Calculations on N-niobium pentoxide (space group #12) (biaxial ε_∥ = -2.4%, (001) plane) with HSE06 yield a maximum distance from O to its first-shell neighbors of 1.975 Å and a perpendicular strain ε_⊥ along the (001) normal of 1.035 %.
Calculations on C6H12N2O8 (space group #2) (under an applied pressure of 4 GPa) with HSE06+D3 yield a maximum distance from O to its first-shell neighbors of 1.260 Å and a change in cell volume of -14.90 %.
Calculations on Br5ClO6Os3 (space group #42) with r2SCAN+D3(BJ) yield a maximum distance from O to its first-shell neighbors of 1.855 Å.
Calculations on Bi3NbO7 (space group #20) with r2SCAN yield a maximum distance from O to its first-shell neighbors of 2.456 Å.
Calculations on C6H4N2O4 (space group #14) (under an applied pressure of 4.5 GPa) with HSE06+D3 yield a maximum distance from O to its first-shell neighbors of 1.222 Å and a change in cell volume of -15.90 %.
With r2SCAN, we obtain for ruthenium dioxide (space group #12) (biaxial ε_∥ = -0.5%, (001) plane) a maximum distance from O to its first-shell neighbors of 1.995 Å and a perpendicular strain ε_⊥ along the (001) normal of 0.739 %.
With r2SCAN+D3(BJ), we obtain for As2O9S2 (space group #14) (under an applied pressure of 1 GPa) a maximum distance from O to its first-shell neighbors of 1.759 Å and a change in cell volume of -4.585 %.
With r2SCAN, we obtain for ordered KTa0.5Nb0.5O3 (space group #8) (+1% [001] uniaxial strain) (remark: doubtful: two programs disagree under PBEsol) a maximum distance from O to its first-shell neighbors of 2.153 Å.
With HSE06, we obtain for MoO6Sr3 (space group #12) (under an applied pressure of 20 GPa) a maximum distance from O to its first-shell neighbors of 1.883 Å and a change in cell volume of -12.52 %.
With HSE06, we obtain for FeOSe (space group #14) (under an applied pressure of 10 GPa) a maximum distance from O to its first-shell neighbors of 2.079 Å and a change in cell volume of -5.731 %.
With r2SCAN+D3(BJ), we obtain for C2I4O2Pt2 (space group #15) (biaxial ε_∥ = -1.6%, (010) plane) a maximum distance from O to its first-shell neighbors of 1.137 Å and a perpendicular strain ε_⊥ along the (010) normal of 1.996 %.
Calculations on Mg2O3V (space group #71) with HSE06 yield a maximum distance from O to its first-shell neighbors of 2.157 Å.
Calculations on C6H7N3OS (space group #14) (under an applied pressure of 3 GPa) with HSE06+D3 yield a maximum distance from O to its first-shell neighbors of 1.252 Å and a change in cell volume of -14.84 %.
With r2SCAN, we obtain for barium dititanate (space group #12) (under an applied pressure of 8 GPa) a maximum distance from O to its first-shell neighbors of 2.128 Å and a change in cell volume of -5.129 %.
With PBEsol, we obtain for O15SrV10 (space group #64) (+3% [010] uniaxial strain) a maximum distance from O to its first-shell neighbors of 2.188 Å and a mean ε_trans of -1.218 %.
With r2SCAN, we obtain for MgO3V (space group #63) a maximum distance from O to its first-shell neighbors of 2.040 Å.
Calculations on CaCuO2 (space group #65) with r2SCAN yield a maximum distance from O to its first-shell neighbors of 1.951 Å.
With r2SCAN, we obtain for α-PbO2 (space group Pbcn) (+1.6% uniaxial strain along [001]) a maximum distance from O to its first-shell neighbors of 2.231 Å and a mean ε_trans of -0.490 %.
With HSE06+D3, we obtain for magnesium metagermanate (space group #11) (under an applied pressure of 3 GPa) a maximum distance from O to its first-shell neighbors of 1.772 Å and a change in cell volume of -5.389 %.
With r2SCAN+D3(BJ), we obtain for C16H6N4O4 (space group #4) (under an applied pressure of 6 GPa) a maximum distance from O to its first-shell neighbors of 1.228 Å and a change in cell volume of -17.80 %.
With HSE06, we obtain for silica (space group #40) (under an applied pressure of 4 GPa) a maximum distance from O to its first-shell neighbors of 1.610 Å and a change in cell volume of -12.12 %.
With HSE06, we obtain for KO3Ru (space group #14) (biaxial ε_∥ = +1%, (001) plane) a maximum distance from O to its first-shell neighbors of 2.039 Å.
With HSE06, we obtain for γ-NOTa (biaxial ε_∥ = +1.6%, (100) plane) a maximum distance from O to its first-shell neighbors of 1.996 Å and a perpendicular strain ε_⊥ along the (100) normal of -1.617 %.
Calculations on MoO6Pb3 (space group #12) (biaxial ε_∥ = -2%, (001) plane) with HSE06 yield a maximum distance from O to its first-shell neighbors of 1.948 Å and a perpendicular strain ε_⊥ along the (001) normal of 2.347 %.
Calculations on C18H10Cl2O2S2 (space group #2) (under an applied pressure of 8 GPa) with r2SCAN+D3(BJ) yield a maximum distance from O to its first-shell neighbors of 1.225 Å and a change in cell volume of -21.31 %.
With rVV10, we obtain for C20H18F2N2O4 (space group P-1) a maximum distance from O to its first-shell neighbors of 1.269 Å.
Calculations on ordered Rb0.5K0.5CO (space group #63) (+1.5% [010] uniaxial strain) with HSE06 yield a maximum distance from O to its first-shell neighbors of 1.301 Å and a mean ε_trans of -0.157 %.
With HSE06+D3, we obtain for C17H15NO4 (space group #1) (under an applied pressure of 4.5 GPa) a maximum distance from O to its first-shell neighbors of 1.229 Å and a change in cell volume of -17.17 %.
Calculations on Mg2V2O7 (space group P-1) with HSE06 yield a maximum distance from O to its first-shell neighbors of 1.802 Å.
Calculations on α-Ga4GeO8 (space group C2/m) (-3% uniaxial strain along [010]) with r2SCAN yield a maximum distance from O to its first-shell neighbors of 2.128 Å and a mean ε_trans of 1.030 %.
With r2SCAN, we obtain for paramontroseite vanadium dioxide (space group #62) (-1% [001] uniaxial strain) a maximum distance from O to its first-shell neighbors of 2.084 Å and a mean ε_trans of 0.368 %.
Calculations on lanthanum cuprate (space group #64) (biaxial ε_∥ = +2%, (001) plane) with r2SCAN yield a maximum distance from O to its first-shell neighbors of 2.787 Å and a perpendicular strain ε_⊥ along the (001) normal of -2.401 %.